At the revPBE level, cubic LaAlO3 (Pm-3m) shows a theoretical smallest direct gap of 3.688 eV. Measurements on LaAlO3 (perovskite, R-3c) find a band gap of 5.6 eV.

According to r2SCAN meta-GGA, rock-salt LaN (Fm-3m) (+4.5% shear strain between [110] and [001]) has a theoretical smallest direct gap of 0.216 eV.